Calculated properties

compound & system & method & remark & BE(Si 2p) − mean BE(Si 2p inside defect-free Si) [eV] & initial-state contribution to the Si 2p core-level shift relative to the mean line position inside the defect-free Si [eV] & final-state shift ΔE$_{FS}$(Si 2p) from the mean line inside defect-free Si [eV] \\
\hline
SiO$_2$-on-silicon system with (110) substrate orientation & Si atom (bonded to 3 Si at 2.36 to 2.41 Å; 2.1 Å from the defect's centre; 3.2 Å into the Si from the interface) at a Si vacancy (charge -2; 4.8 Å into the Si from the interface) in a stack & PBEsol ΔSCF on HSE06 geometries & atoms' shifts narrowly missed their lab check; one small model of the interface; the frozen core made Si's shifts 12% too large in test molecules & -0.87 & -0.76 & -0.11 \\